Simulation summary

formula & symmetry & case & method & remark & generalised configuration coordinate offset ΔQ between the +1 and 0 charge states [amu^½ Å] & maximum atomic displacement between charge states +1 and 0 [angstrom] \\
\hline
monoclinic hafnium dioxide & P2_1/c & vacancy–Ba defect pair (V_O–Ba_Hf), O site, CN = 3 (Hf), d_avg = 2.08 Å, M = 1 μB (q = +1), 0 μB (q = 0) & DFT-r2SCAN & one charge is never the lowest (negative U) & 2.72 & 0.24 \\